DFT results

Within r²SCAN, CuRuO3 (space group Pmmm) is found to have a ΔE_f of -0.82 eV per atom. Within PBEsol+DMFT at 600 K with J = 0.4 eV and a fixed double counting, paramagnetic, LaMn2P4 (space group I4/mmm, No. 139) (j: 0.4, double counting: fixed, bands: pbesol, kelvin: 600) is found to have a band gap of the paramagnetic state from DMFT of 0.0 eV, a m*/m_band (DMFT) of 1.36, a Sommerfeld coefficient γ per formula unit from DMFT of 26.7 mJ/(mol K²), a largest long-lived local moment of the paramagnet along a single axis from dynamical mean-field theory of 0.40 μ_B and a maximum DMFT instantaneous local moment √⟨m_z²⟩ of 1.77 μ_B. CCeCo (space group P21/c, No. 14) was studied in r²SCAN, where its maximum local magnetic moment equals 0.78 μ_B, its saturation magnetization equals 0.26 T, its abs((N_↑ − N_↓)/(N_↑ + N_↓)) at E_F equals 90 % and its E(lowest non-FM order) − E(FM) equals 4 meV per magnetic atom. Within r2SCAN+rVV10, B6F6N6NiTi (space group P-3, No. 147) is found to have a volume of 10.2 Å3/atom.